Computed values

| Formula | Symmetry | System | Theory | Remark | Surface energy [J/m2] |
|---|---|---|---|---|---|
| Ba3Al5 | #194 | (0001) facet | PBE | - | 0.41 |
| CaThSi3 | #65 | (010) facet | r²SCAN+rVV10 | - | 0.79 |
| K2ThC6 | #15 | (11-1) facet | r²SCAN+rVV10 | - | 0.33 |
| Ir2GaB2 | #139 | (101) facet | PBE | - | 1.44 |
| hexagonal antiperovskite Ba3BiN | - | (11-20) facet | r²SCAN+rVV10 | - | 0.69 |
| LaIrZnGeSb | #129 | (001) facet, another cut | r2SCAN | - | 1.04 |
| PbCdI3 | P-31m | (0001) surface | r²SCAN+rVV10 | - | 0.09 |
| PbCdBr3 | #148 | (01-12) facet | r²SCAN+rVV10 | - | 0.09 |
| Hf2S | #194 | (0001) facet | r²SCAN+rVV10 | - | 1.73 |
| La2PtIn | #225 | (331) facet | PBE | perhaps lowered by a distortion | 0.51 |
| CaAu | #62 | (100) facet | PBE | - | 0.73 |
| NiBe | #221 | (310) facet, no spin | r2SCAN | - | 2.78 |